Relaxed structures from a DFT study of these cases:
- an O vacancy with added 2 H near the interface of amorphous La2O3 on amorphous SiO2
- an O vacancy near the interface of amorphous La2O3 on amorphous SiO2

They can include metastable forms and reference structures, such as a clean host or a free molecule. Learned potentials proposed many of the starting structures, and made any amorphous part.

A periodic cell (H2La36O123Si35, charge +3, net moment 1 μB), relaxed in r2SCAN:
196
Lattice="11 0 0 0 11 0 0 0 26.0342" pbc="T T T"
La 4.899 10.46 0.011
Si 1.448 3.866 0.07
O 4.715 5.784 0.16
O 5.842 8.126 0.269
O 0.977 8.137 0.377
La 1.394 0.835 0.49
O 7.465 10.909 0.622
La 8.771 2.97 0.669
O 10.035 0.46 0.806
La 10.44 6.301 0.76
O 2.797 3.31 0.855
O 0.164 3.405 0.95
O 3.043 10.424 1.138
La 2.869 7.013 1.385
O 6.115 3.246 1.509
O 8.783 5.047 2.097
La 7.271 8.972 2.349
O 5.418 10.556 2.397
O 0.967 6.006 2.568
O 9.543 8.52 2.695
O 8.689 2.089 2.775
La 6.479 5.278 2.755
O 4.109 5.664 3.01
O 1.421 0.979 3.059
La 6.46 1.513 3.24
La 10.063 0.031 3.274
La 2.726 3.788 3.293
O 2.72 8.286 3.396
La 3.224 10.593 3.509
O 6.419 7.492 3.973
La 9.726 3.948 4.06
La 0.23 7.594 4.115
O 4.213 2.215 4.229
O 7.888 10.47 4.299
O 7.051 3.917 4.543
O 1.043 3.661 4.832
La 4.029 7.147 4.958
O 0.268 9.848 4.968
O 10.065 1.712 5.052
O 5.849 1.207 5.599
O 10.073 5.771 5.609
O 3.6 4.95 5.745
La 1.201 1.474 5.772
La 7.444 8.656 5.935
O 1.79 7.365 6.056
O 2.887 10.709 6.079
La 5.36 3.559 6.176
La 8.311 1.177 6.325
La 1.362 5.138 6.69
O 5.291 8.278 6.777
La 1.187 9.354 7.06
O 7.32 10.468 7.478
O 8.578 3.118 7.646
O 1.526 2.821 7.707
La 8.762 5.667 7.725
O 8.804 8.015 7.74
La 4.793 10.579 7.651
O 10.444 0.379 7.802
O 6.228 5.106 8.027
O 5.061 2.141 8.267
O 10.871 5.237 8.578
O 2.833 9.507 8.661
La 4.919 6.952 8.891
La 10.534 2.675 9.07
O 2.918 5.579 9.108
La 9.019 9.969 9.155
La 3.187 3.101 9.327
La 6.969 3.055 9.385
O 5.459 9.198 9.717
O 8.779 1.44 10.123
O 8.438 4.733 10.138
La 1.052 5.987 10.416
O 10.998 9.004 10.467
O 1.08 3.7 10.673
La 2.126 10.029 10.694
O 2.535 1.302 10.761
O 5.907 6.699 11.188
O 8.271 9.877 11.488
O 4.126 3.752 11.597
O 2.99 7.713 11.602
O 6.368 2.205 11.682
La 6.139 8.929 11.761
La 8.038 5.422 12.178
La 8.463 1.164 12.323
H 2.447 8.057 12.341
La 1.928 2.668 12.519
Si 5.336 3.125 12.499
O 10.608 6.343 12.645
La 10.085 8.809 12.678
O 0.037 1.364 12.873
La 4.282 6.032 12.869
O 1.905 5.141 13.073
O 1.451 9.492 13.064
O 8.889 3.406 13.201
O 6.047 4.42 13.154
O 8.049 7.628 13.307
O 4.504 2.246 13.635
Si 0.566 5.701 13.802
O 5.587 7.702 13.983
O 3.516 10.902 13.976
O 9.609 10.664 14.095
Si 10.721 0.789 14.377
Si 2.128 10.101 14.384
Si 4.57 0.968 14.646
O 10.8 4.523 14.624
Si 7.072 7.74 14.614
O 6.101 0.358 14.655
Si 9.511 3.516 14.686
O 0.985 6.865 14.895
O 1.114 0.21 15.048
O 10.071 2.065 15.195
O 3.529 6.301 15.416
O 2.587 8.884 15.351
O 7.379 9.155 15.353
O 8.328 4.084 15.655
O 7.456 6.564 15.662
Si 2.267 7.352 15.757
Si 6.761 10.511 15.933
H 4.128 1.388 15.974
O 5.683 4.747 16.152
Si 7.284 5.116 16.356
Si 4.27 5.383 16.612
O 7.877 0.38 16.701
O 5.502 10.217 16.901
O 3.164 4.259 16.964
O 2.125 7.326 17.364
O 1.007 2.879 17.739
O 4.514 6.393 17.849
O 7.646 5.141 17.94
Si 8.34 1.134 18.059
O 9.946 1.324 18.118
O 7.607 2.573 18.169
Si 2.417 3.516 18.2
Si 3.372 7.411 18.423
O 3.956 8.893 18.525
Si 5.231 9.86 18.46
O 3.442 2.361 18.663
Si 10.798 2.541 18.774
O 9.791 3.81 18.939
Si 8.171 3.924 18.882
O 6.577 9.146 19.052
O 4.882 0.219 19.263
O 7.911 0.332 19.381
O 1.999 4.539 19.391
Si 3.807 1.284 19.81
O 2.91 6.926 19.865
Si 7.641 9.894 20.032
O 0.429 2.162 20.227
O 2.477 0.501 20.291
O 9.074 9.18 20.294
O 7.603 4.05 20.39
Si 2.541 5.516 20.556
O 4.444 2.134 21.041
Si 1.144 0.983 21.091
O 3.872 4.793 21.115
O 0.071 10.793 21.181
O 0.38 8.198 21.254
Si 10.3 9.395 21.358
O 6.826 10.103 21.409
O 1.523 5.911 21.765
Si 4.427 3.506 21.89
Si 7.469 3.817 21.974
Si 1.38 7.457 22.29
O 2.914 8.049 22.306
O 5.903 3.849 22.42
O 1.671 1.504 22.54
O 8.044 2.365 22.464
O 8.174 5.028 22.768
O 9.616 9.405 22.817
Si 6.347 10.042 22.914
O 3.534 3.294 23.238
O 4.801 9.639 23.192
Si 3.917 8.309 23.52
O 6.44 0.506 23.605
O 7.221 8.967 23.746
Si 2.494 2.131 23.783
O 0.869 7.734 23.805
Si 7.602 1.636 23.851
O 4.939 7.12 23.902
Si 8.806 8.689 23.985
O 9.075 7.114 24.101
Si 8.376 5.648 24.24
O 8.856 0.874 24.571
O 1.397 2.901 24.735
O 3.411 1.267 24.808
O 1.013 10.305 24.814
O 7.024 2.696 24.899
O 3.088 8.622 24.903
O 6.954 5.907 25.022
Si 1.379 8.784 24.992
O 9.314 4.811 25.21
Si 5.64 6.819 25.36
O 9.185 9.317 25.43
La 4.93 3.524 25.623
O 1.523 5.438 25.866
Si 8.887 10.862 25.887

A periodic cell (H2La36O123Si35, charge +4), relaxed in r2SCAN:
196
Lattice="11 0 0 0 11 0 0 0 26.0342" pbc="T T T"
O 4.772 5.837 0.3
O 0.966 8.209 0.327
O 5.849 8.196 0.267
La 1.394 0.862 0.385
O 7.484 10.922 0.592
La 8.811 3.009 0.746
O 2.839 3.361 0.722
O 10.04 0.479 0.832
La 10.389 6.44 0.798
O 0.254 3.385 0.944
O 3.065 10.451 1.057
La 2.845 7.188 1.36
O 6.109 3.244 1.504
O 8.787 4.977 2.205
La 7.318 9.024 2.337
O 5.429 10.676 2.381
O 0.993 6.147 2.512
O 9.55 8.304 2.547
La 6.353 5.328 2.661
O 8.676 2.073 2.909
O 1.383 0.96 2.997
La 2.341 4.029 3.054
O 3.996 5.679 3.172
La 10.153 0.089 3.289
La 6.497 1.565 3.308
O 2.75 8.423 3.359
La 3.255 10.638 3.374
O 6.386 7.517 3.892
La 0.05 7.466 4.207
La 9.425 4.021 4.287
O 7.975 10.365 4.266
O 6.867 3.933 4.44
O 3.519 2.71 4.614
O 0.857 4.172 4.919
La 4.094 7.306 4.936
O 10.292 1.755 5.052
O 10.962 9.67 5.127
O 9.311 6.229 5.535
La 1.517 1.83 5.592
O 6.172 1.286 5.697
La 7.68 8.373 5.873
O 2.966 10.748 5.981
La 5.258 3.509 6.103
O 1.702 7.449 6.076
La 8.508 0.969 6.28
O 3.978 5.544 6.521
O 5.496 8.267 6.695
La 1.635 5.266 6.917
La 1.265 9.542 6.935
La 5.082 10.74 7.314
O 8.751 2.993 7.57
O 7.443 10.419 7.586
O 1.675 2.876 7.702
La 8.76 5.601 7.865
O 10.691 0.193 7.992
O 6.325 4.863 8.106
O 8.557 7.866 8.052
O 5.019 2.023 8.243
La 4.9 6.655 8.535
O 10.962 5.287 8.584
O 3.397 9.181 8.754
La 10.633 2.549 9.039
O 2.922 5.508 9.234
La 9.129 9.852 9.219
La 7.062 2.849 9.269
La 3.248 2.997 9.413
O 4.547 9.455 9.663
O 8.866 1.326 10.127
O 8.507 4.523 10.157
La 1.031 5.918 10.509
O 0.057 8.853 10.561
O 1.073 3.611 10.702
La 2.15 9.954 10.742
O 2.48 1.191 10.796
O 5.878 6.737 11.072
O 8.149 9.78 11.466
O 6.359 2.199 11.616
O 4.08 3.711 11.641
O 3 7.739 11.749
La 6.049 8.794 11.708
La 8.058 5.327 12.138
La 8.445 1.118 12.312
Si 5.343 3.097 12.48
H 2.453 8.072 12.489
La 1.894 2.609 12.569
O 10.565 6.279 12.684
La 10.053 8.745 12.729
O 10.986 1.365 12.92
La 4.239 5.97 12.851
O 1.42 9.567 13.049
O 6.048 4.415 13.1
O 1.873 5.096 13.084
O 8.855 3.351 13.219
O 8.003 7.566 13.263
O 4.547 2.229 13.641
Si 0.537 5.644 13.835
O 5.562 7.751 13.875
O 3.473 10.947 14.021
O 9.572 10.626 14.084
Si 10.666 0.762 14.411
Si 2.095 10.125 14.399
O 6.1 0.329 14.648
O 10.787 4.452 14.643
Si 7.034 7.724 14.57
Si 4.585 0.969 14.672
Si 9.471 3.473 14.707
O 0.961 6.832 14.896
O 1.055 0.19 15.089
O 9.994 2.018 15.235
O 2.555 8.865 15.305
O 7.371 9.128 15.312
O 3.524 6.298 15.382
O 8.294 4.088 15.647
O 7.355 6.547 15.63
Si 2.253 7.338 15.739
Si 6.762 10.48 15.923
H 4.177 1.414 16.002
O 5.644 4.706 16.135
Si 7.236 5.102 16.35
Si 4.244 5.371 16.594
O 7.866 0.352 16.702
O 3.119 4.268 16.936
O 5.501 10.174 16.883
O 2.123 7.326 17.342
O 0.998 2.867 17.718
O 4.505 6.389 17.818
O 7.608 5.133 17.93
Si 8.326 1.125 18.056
O 9.931 1.318 18.1
O 7.592 2.566 18.171
Si 2.403 3.508 18.183
Si 3.37 7.41 18.405
O 3.954 8.889 18.518
Si 5.234 9.85 18.453
O 3.451 2.367 18.628
Si 10.784 2.537 18.75
O 9.781 3.813 18.897
Si 8.161 3.924 18.873
O 6.578 9.141 19.052
O 4.887 0.221 19.234
O 7.908 0.327 19.382
O 1.995 4.522 19.384
Si 3.814 1.29 19.779
O 2.902 6.92 19.84
Si 7.651 9.886 20.027
O 0.41 2.161 20.203
O 2.477 0.514 20.251
O 9.087 9.175 20.277
O 7.634 4.067 20.398
Si 2.554 5.508 20.534
O 4.456 2.141 21.01
Si 1.144 0.987 21.056
O 3.907 4.803 21.066
O 0.416 8.2 21.212
O 0.082 10.79 21.171
Si 10.321 9.385 21.332
O 6.845 10.094 21.411
O 1.552 5.906 21.754
Si 4.451 3.518 21.851
Si 7.492 3.827 21.981
Si 1.411 7.46 22.253
O 2.952 8.043 22.291
O 5.92 3.848 22.414
O 1.686 1.526 22.492
O 8.067 2.377 22.472
O 8.182 5.027 22.814
O 9.642 9.366 22.796
Si 6.384 10.038 22.918
O 3.547 3.333 23.198
O 4.842 9.628 23.216
Si 3.932 8.308 23.524
O 6.486 0.502 23.621
Si 2.502 2.17 23.724
O 0.88 7.753 23.76
O 7.253 8.959 23.751
Si 7.645 1.647 23.863
O 4.912 7.099 23.962
Si 8.838 8.686 23.985
O 9.092 7.111 24.16
Si 8.377 5.65 24.284
O 8.912 0.889 24.563
O 1.383 2.948 24.651
O 1.001 10.341 24.735
O 3.409 1.3 24.754
O 7.071 2.695 24.929
O 3.079 8.657 24.881
Si 1.374 8.822 24.926
O 6.946 5.92 25.06
O 9.296 4.829 25.29
Si 5.648 6.855 25.411
O 9.227 9.339 25.419
La 4.97 3.574 25.574
O 1.498 5.497 25.862
Si 8.916 10.881 25.876
Si 1.457 3.915 26.01
La 4.957 10.54 25.988

A periodic cell (H2La36O123Si35, charge +3, net moment 1 μB), relaxed in r2SCAN:
196
Lattice="11 0 0 0 11 0 0 0 26.0342" pbc="T T T"
O 5.826 8.219 0.235
O 4.759 5.857 0.265
O 0.995 8.229 0.308
La 1.379 0.861 0.429
O 7.485 10.946 0.572
O 2.867 3.355 0.736
La 8.851 3.028 0.821
La 10.425 6.477 0.809
O 10.038 0.46 0.891
O 0.29 3.376 0.955
O 3.052 10.466 1.051
La 2.892 7.261 1.382
O 6.184 3.285 1.494
O 8.858 4.947 2.305
La 7.287 9.026 2.302
O 5.432 10.716 2.291
O 1.043 6.211 2.509
O 9.506 8.237 2.493
La 6.397 5.345 2.718
O 8.723 2.055 3.007
O 1.35 0.897 3.056
La 2.3 4.11 3.054
O 4.019 5.695 3.141
La 6.495 1.563 3.253
O 2.92 8.497 3.342
La 10.144 0.002 3.39
La 3.323 10.699 3.393
O 6.411 7.516 3.873
O 7.887 10.406 4.171
La 10.866 7.296 4.252
La 9.38 3.933 4.415
O 6.835 3.907 4.461
O 3.461 2.805 4.617
O 0.766 4.181 4.909
La 4.106 7.285 4.949
O 10.317 1.545 5.233
O 10.56 9.408 5.264
O 6.033 1.278 5.577
La 1.55 1.859 5.621
O 9.181 6.163 5.565
O 1.672 7.338 5.908
La 7.716 8.435 5.875
O 2.925 10.781 5.904
La 5.207 3.503 6.123
La 8.255 1.05 6.206
O 3.957 5.529 6.53
O 5.49 8.306 6.658
La 1.295 9.435 6.838
La 1.634 5.272 6.961
O 8.652 3.041 7.491
O 7.506 10.426 7.519
La 4.977 10.566 7.457
O 1.579 2.892 7.747
La 8.661 5.604 7.893
O 8.475 7.851 8.066
O 4.987 2.006 8.221
O 6.284 4.87 8.215
O 3.074 9.164 8.489
O 10.913 5.304 8.592
La 4.85 6.766 8.633
O 0.3 10.584 8.687
La 10.557 2.813 9.169
O 2.884 5.554 9.232
La 7.002 2.823 9.257
La 9.162 9.749 9.262
La 3.221 3.025 9.418
O 5.059 9.307 9.628
O 8.877 1.298 10.033
O 8.616 4.384 10.154
La 1.875 10.014 10.403
La 0.995 6.06 10.547
O 1.063 3.661 10.732
O 10.905 8.457 10.684
O 2.514 1.226 10.784
O 5.885 6.694 11.072
O 8.216 9.782 11.489
O 6.397 2.251 11.631
O 4.098 3.719 11.634
O 2.909 7.7 11.598
La 6.061 8.831 11.654
La 8.044 5.301 12.113
La 8.482 1.109 12.252
H 2.418 8.193 12.289
Si 5.358 3.129 12.493
La 1.929 2.582 12.556
O 10.536 6.191 12.719
La 4.216 6.017 12.779
La 10.053 8.666 12.808
O 10.951 1.416 12.884
O 1.442 9.613 12.917
O 6.039 4.452 13.124
O 1.883 5.069 13.125
O 8.841 3.358 13.24
O 8 7.49 13.286
O 4.576 2.243 13.648
Si 0.535 5.597 13.86
O 5.539 7.742 13.877
O 3.506 10.952 13.985
O 9.57 10.649 14.06
Si 2.109 10.136 14.278
Si 10.665 0.781 14.37
O 6.115 0.327 14.65
Si 7.008 7.699 14.564
Si 4.6 0.967 14.656
Si 9.464 3.466 14.723
O 10.791 4.428 14.705
O 0.939 6.823 14.896
O 1.08 0.207 14.993
O 9.997 2.009 15.24
O 2.533 8.865 15.199
O 7.377 9.113 15.288
O 3.517 6.305 15.362
O 8.289 4.082 15.672
O 7.321 6.551 15.667
Si 2.25 7.356 15.693
Si 6.78 10.467 15.907
H 4.181 1.396 15.989
O 5.632 4.689 16.154
Si 7.223 5.096 16.361
Si 4.237 5.387 16.572
O 7.885 0.338 16.693
O 3.105 4.299 16.943
O 5.533 10.158 16.89
O 2.136 7.391 17.302
O 1.011 2.869 17.727
O 4.506 6.417 17.789
O 7.596 5.124 17.947
Si 8.344 1.121 18.038
O 9.948 1.319 18.092
O 7.603 2.557 18.173
Si 2.416 3.514 18.183
Si 3.371 7.435 18.375
O 3.966 8.906 18.538
Si 5.254 9.856 18.459
O 3.474 2.373 18.608
Si 10.792 2.538 18.749
O 9.788 3.812 18.895
Si 8.165 3.916 18.877
O 6.586 9.142 19.081
O 4.909 0.235 19.232
O 7.935 0.324 19.367
O 2.015 4.5 19.411
Si 3.835 1.307 19.769
O 2.89 6.919 19.801
Si 7.672 9.896 20.031
O 2.496 0.535 20.248
O 0.41 2.16 20.207
O 9.104 9.178 20.282
O 7.657 4.056 20.411
Si 2.579 5.517 20.529
O 4.472 2.168 20.997
Si 1.161 0.997 21.058
O 3.941 4.833 21.072
O 0.428 8.201 21.2
O 0.11 10.79 21.174
Si 10.339 9.389 21.335
O 6.889 10.143 21.42
O 1.584 5.921 21.755
Si 4.47 3.536 21.853
Si 7.517 3.826 21.997
Si 1.435 7.477 22.241
O 2.97 8.077 22.259
O 5.942 3.851 22.421
O 1.702 1.537 22.492
O 8.095 2.38 22.491
O 8.209 5.025 22.833
O 9.667 9.368 22.801
Si 6.419 10.06 22.923
O 3.56 3.341 23.193
O 4.869 9.654 23.183
Si 3.95 8.342 23.494
O 6.528 0.511 23.647
Si 2.519 2.176 23.73
O 0.909 7.779 23.746
O 7.274 8.957 23.737
Si 7.686 1.661 23.895
O 4.917 7.122 23.928
Si 8.857 8.693 23.991
O 9.113 7.116 24.168
Si 8.387 5.659 24.304
O 8.96 0.908 24.587
O 3.43 1.305 24.75
O 1.403 2.953 24.657
O 1.001 10.369 24.733
O 3.099 8.707 24.846
O 7.11 2.716 24.949
Si 1.395 8.854 24.913
O 6.943 5.946 25.043
O 9.284 4.849 25.339
Si 5.638 6.875 25.386
O 9.236 9.352 25.423
La 5.004 3.597 25.597
O 1.518 5.496 25.872
Si 8.932 10.893 25.897
Si 1.49 3.916 26.018
La 4.936 10.569 25.962

A periodic cell (H2La36O123Si35, charge +2), relaxed in r2SCAN:
196
Lattice="11 0 0 0 11 0 0 0 26.0342" pbc="T T T"
Si 1.372 3.883 0.044
La 4.896 10.46 0.046
O 4.585 5.78 0.062
O 5.727 8.112 0.298
O 0.929 8.182 0.347
La 1.331 0.854 0.475
O 7.404 10.848 0.607
O 9.961 0.457 0.845
La 8.727 2.979 0.768
O 2.74 3.34 0.81
La 10.355 6.391 0.841
O 0.123 3.324 0.919
O 3.017 10.429 1.121
La 2.831 7.073 1.36
O 6.046 3.272 1.548
O 8.784 4.965 2.195
La 7.24 8.995 2.476
O 5.373 10.577 2.463
O 0.949 6.097 2.55
O 9.512 8.369 2.594
La 6.436 5.338 2.754
O 8.565 2.034 2.897
O 1.283 0.904 2.951
O 4.093 5.75 2.952
La 10.043 0.026 3.303
La 2.66 3.884 3.251
La 6.302 1.581 3.356
O 2.736 8.297 3.397
La 3.142 10.58 3.472
O 6.39 7.503 4.054
La 0.193 7.579 4.138
O 3.88 2.191 4.216
La 9.585 3.873 4.218
O 7.941 10.24 4.448
O 6.807 4.058 4.555
O 0.929 3.687 4.775
O 0.382 9.839 4.9
La 4.011 7.112 4.972
O 10.13 1.624 5.123
La 1.356 1.509 5.631
O 3.49 4.929 5.604
O 6.285 1.396 5.688
O 9.976 5.755 5.67
O 1.753 7.328 6.001
La 5.165 3.36 6.125
La 7.441 8.488 6.082
O 2.997 10.671 6.192
La 8.356 0.953 6.41
La 1.328 5.128 6.671
O 5.371 8.005 6.994
La 1.279 9.356 7.04
O 1.642 2.778 7.604
O 8.602 3.067 7.615
O 7.329 10.263 7.717
La 8.813 5.587 7.788
O 8.972 7.924 7.806
La 4.819 10.464 7.855
O 10.664 0.2 7.95
O 4.985 1.785 8.352
O 5.48 4.608 8.377
O 10.812 5.072 8.603
O 2.95 8.953 8.591
O 2.671 5.504 8.84
La 10.637 2.54 8.965
La 4.576 6.808 9.006
La 3.332 3.217 9.193
La 9.243 9.809 9.212
La 6.931 2.888 9.306
O 8.895 1.391 10.112
O 8.231 4.739 10.053
O 4.886 9.843 10.341
La 1.021 5.956 10.439
O 1.224 3.481 10.599
O 0.128 8.586 10.551
La 2.455 9.488 10.741
H 3.858 0.802 10.773
O 2.927 1.084 10.776
O 5.978 6.86 11.155
O 3.035 7.217 11.156
O 8.431 9.833 11.493
O 4.138 3.785 11.558
O 6.444 2.314 11.684
La 6.26 9.011 11.846
La 7.989 5.447 12.106
La 8.558 1.201 12.285
La 2.028 2.641 12.492
Si 5.37 3.216 12.472
O 10.582 6.242 12.642
La 10.197 8.739 12.739
La 4.216 6.152 12.803
O 0.069 1.506 12.934
O 1.494 9.622 13.04
O 6.008 4.538 13.137
O 1.864 5.026 13.124
O 8.87 3.455 13.218
O 8.11 7.602 13.386
O 4.566 2.29 13.598
Si 0.534 5.645 13.822
O 5.611 7.8 13.961
O 3.528 -0.001 14.06
O 9.661 10.704 14.052
Si 10.728 0.854 14.399
Si 2.135 10.184 14.39
O 6.135 0.382 14.647
Si 7.082 7.758 14.639
Si 4.628 1.05 14.655
Si 9.46 3.546 14.714
O 10.739 4.566 14.739
O 0.979 6.895 14.825
O 1.112 0.272 15.084
O 10.006 2.087 15.228
O 2.558 8.928 15.335
O 3.511 6.347 15.386
O 7.406 9.179 15.373
O 8.258 4.097 15.676
O 7.366 6.597 15.731
Si 2.241 7.392 15.716
Si 6.766 10.531 15.933
H 4.253 1.537 15.981
O 5.63 4.738 16.164
Si 7.223 5.129 16.381
Si 4.223 5.41 16.583
O 7.862 0.401 16.727
O 3.096 4.303 16.934
O 5.487 10.24 16.881
O 2.087 7.355 17.325
O 0.966 2.905 17.743
O 4.472 6.417 17.822
O 7.586 5.155 17.968
Si 8.309 1.158 18.084
O 9.914 1.347 18.148
O 7.573 2.594 18.196
Si 2.38 3.546 18.18
Si 3.332 7.44 18.389
Si 5.199 9.888 18.438
O 3.922 8.921 18.491
O 3.414 2.391 18.623
Si 10.764 2.574 18.787
O 9.757 3.844 18.939
Si 8.134 3.948 18.905
O 6.538 9.177 19.047
O 4.84 0.248 19.236
O 7.87 0.36 19.404
O 1.981 4.56 19.384
Si 3.767 1.317 19.78
O 2.875 6.956 19.833
Si 7.602 9.915 20.037
O 0.392 2.199 20.24
O 2.432 0.537 20.254
O 9.039 9.2 20.273
O 7.595 4.07 20.422
Si 2.526 5.548 20.54
O 4.402 2.172 21.007
Si 1.109 1.004 21.084
O 3.861 4.833 21.099
O 0.35 8.223 21.221
O 0.034 10.814 21.166
Si 10.263 9.413 21.342
O 6.795 10.109 21.417
O 1.505 5.943 21.743
Si 4.394 3.533 21.876
Si 7.445 3.828 22.006
Si 1.352 7.49 22.265
O 2.882 8.093 22.274
O 5.871 3.849 22.419
O 1.653 1.506 22.526
O 8.027 2.382 22.496
O 8.133 5.032 22.819
O 9.569 9.403 22.794
Si 6.314 10.079 22.925
O 3.488 3.322 23.209
O 4.763 9.688 23.177
Si 3.88 8.355 23.498
O 6.406 0.546 23.603
Si 2.459 2.156 23.773
O 0.83 7.767 23.77
O 7.187 9.014 23.771
Si 7.58 1.657 23.887
O 4.915 7.176 23.866
Si 8.771 8.703 23.984
O 9.02 7.125 24.096
Si 8.321 5.665 24.291
O 8.82 0.865 24.59
O 1.347 2.934 24.691
O 3.381 1.305 24.798
O 0.967 10.338 24.771
O 7.01 2.71 24.942
O 3.04 8.652 24.873
O 6.89 5.943 25.047
Si 1.332 8.818 24.962
O 9.232 4.847 25.297
Si 5.553 6.833 25.345
O 9.187 9.323 25.417
La 4.877 3.512 25.65
O 1.397 5.459 25.881
Si 8.839 10.848 25.903

A periodic cell (H2La36O123Si35), relaxed in r2SCAN:
196
Lattice="11 0 0 0 11 0 0 0 26.0342" pbc="T T T"
Si 1.361 3.892 0.066
O 4.585 5.759 0.054
La 4.863 10.447 0.11
O 5.711 8.1 0.293
O 0.93 8.191 0.379
La 1.308 0.874 0.499
O 7.378 10.837 0.601
O 9.943 0.44 0.837
La 8.71 2.99 0.802
O 2.716 3.325 0.834
O 0.109 3.299 0.904
La 10.319 6.422 0.933
O 2.984 10.48 1.146
La 2.815 7.025 1.433
O 6.081 3.218 1.524
O 8.757 4.924 2.249
O 9.449 8.229 2.534
La 7.189 8.937 2.488
O 5.353 10.537 2.463
O 0.896 6.147 2.637
La 6.396 5.279 2.78
O 1.249 0.938 2.947
O 8.555 1.999 2.871
O 4.045 5.632 2.952
La 10.03 0.007 3.304
La 2.58 3.757 3.335
La 6.305 1.51 3.377
O 2.95 8.305 3.372
La 3.077 10.601 3.549
O 6.398 7.418 4.036
O 3.978 2.141 4.131
La 10.986 7.502 4.26
La 9.451 3.802 4.35
O 7.927 10.152 4.424
O 6.796 3.969 4.545
O 0.383 9.778 4.835
O 0.839 3.588 4.87
La 4.003 7.051 4.98
O 10.01 1.531 5.095
O 3.454 4.807 5.59
O 6.287 1.311 5.709
O 9.89 5.736 5.681
La 1.169 1.392 5.873
O 1.738 7.262 5.941
La 5.152 3.278 6.13
La 7.486 8.466 6.087
O 2.892 10.672 6.176
La 8.362 0.919 6.518
La 1.328 5.075 6.677
O 5.329 8.005 6.91
La 1.136 9.211 7.072
O 9.503 8.17 7.393
O 8.596 3.138 7.498
O 1.592 2.805 7.697
O 7.336 10.158 7.705
O 10.709 0.345 7.777
La 4.771 10.396 7.781
La 8.871 5.758 7.896
O 4.931 1.755 8.312
O 5.479 4.58 8.356
O 2.873 8.94 8.543
O 10.83 5.144 8.595
O 2.675 5.496 8.819
La 10.551 2.668 9.035
La 4.593 6.808 8.998
La 6.922 2.879 9.237
La 3.326 3.226 9.217
La 9.306 9.75 9.201
O 8.844 1.366 9.991
O 8.416 4.487 10.037
O 4.962 9.612 10.138
La 1.033 6.01 10.453
O 0.238 8.786 10.452
O 1.216 3.529 10.641
La 2.546 9.499 10.742
O 2.99 1.09 10.831
H 3.943 0.913 10.855
O 5.838 6.607 11.141
O 2.991 7.202 11.152
La 6.478 8.801 11.546
O 8.515 9.987 11.509
O 6.412 2.312 11.633
O 4.125 3.786 11.573
La 8.017 5.478 11.969
La 8.547 1.232 12.22
La 2.035 2.662 12.519
Si 5.382 3.229 12.463
La 10.2 8.762 12.641
O 10.685 6.278 12.657
La 4.24 6.151 12.799
O 0.065 1.516 12.91
O 1.525 9.622 13.046
O 6.041 4.522 13.146
O 8.896 3.5 13.189
O 1.909 4.996 13.234
O 8.18 7.599 13.388
O 4.58 2.303 13.599
Si 0.573 5.662 13.865
O 5.668 7.82 13.853
O 9.632 10.726 14.042
O 3.514 0.043 14.113
Si 10.702 0.868 14.371
Si 2.127 10.208 14.398
Si 7.103 7.78 14.585
O 6.144 0.432 14.689
Si 4.635 1.082 14.67
Si 9.458 3.578 14.687
O 10.724 4.61 14.77
O 1.01 6.897 14.891
O 1.084 0.291 15.074
O 10.004 2.117 15.207
O 3.561 6.417 15.436
O 2.546 8.977 15.384
O 7.398 9.183 15.373
O 8.251 4.108 15.666
O 7.337 6.622 15.713
Si 2.265 7.434 15.749
Si 6.769 10.535 15.927
H 4.267 1.591 15.993
O 5.631 4.749 16.196
Si 7.228 5.154 16.357
Si 4.239 5.446 16.608
O 7.864 0.38 16.759
O 3.095 4.348 16.949
O 5.487 10.239 16.884
O 2.111 7.387 17.365
O 0.984 2.912 17.748
O 4.487 6.421 17.879
O 7.607 5.178 17.951
Si 8.317 1.17 18.086
O 9.924 1.357 18.147
O 7.587 2.61 18.186
Si 2.385 3.58 18.186
Si 3.35 7.456 18.425
Si 5.214 9.909 18.441
O 3.947 8.933 18.543
O 3.428 2.435 18.639
Si 10.773 2.585 18.78
O 9.773 3.86 18.923
Si 8.149 3.969 18.886
O 6.561 9.214 19.053
O 4.85 0.277 19.227
O 7.888 0.403 19.433
O 1.964 4.585 19.393
Si 3.781 1.345 19.78
O 2.872 6.975 19.865
Si 7.612 9.953 20.051
O 0.39 2.21 20.24
O 2.443 0.567 20.251
O 9.048 9.231 20.28
O 7.626 4.083 20.411
Si 2.516 5.563 20.557
O 4.422 2.184 21.011
Si 1.12 1.025 21.087
O 3.851 4.837 21.099
O 0.331 8.224 21.249
O 0.061 10.82 21.17
Si 10.265 9.434 21.359
O 6.795 10.135 21.424
O 1.495 5.95 21.762
Si 4.407 3.548 21.88
Si 7.464 3.829 21.996
Si 1.337 7.497 22.296
O 2.86 8.11 22.289
O 5.888 3.884 22.386
O 1.658 1.538 22.525
O 8.018 2.369 22.476
O 8.171 5.01 22.822
O 9.557 9.446 22.8
Si 6.296 10.101 22.93
O 3.507 3.332 23.21
O 4.747 9.695 23.152
Si 3.863 8.374 23.51
O 6.377 0.571 23.597
Si 2.461 2.183 23.783
O 0.822 7.766 23.8
O 7.171 9.034 23.765
Si 7.566 1.666 23.884
O 4.887 7.183 23.865
O 9.005 7.14 24.024
Si 8.756 8.716 23.976
Si 8.325 5.681 24.288
O 8.793 0.851 24.58
O 1.355 2.984 24.68
O 3.37 1.32 24.801
O 0.951 10.338 24.776
O 7.009 2.743 24.915
O 3.034 8.676 24.884
O 6.882 5.967 25.005
Si 1.324 8.825 24.998
O 9.223 4.896 25.326
Si 5.536 6.825 25.34
O 9.167 9.315 25.415
La 4.861 3.479 25.703
O 1.383 5.469 25.942
Si 8.813 10.842 25.905
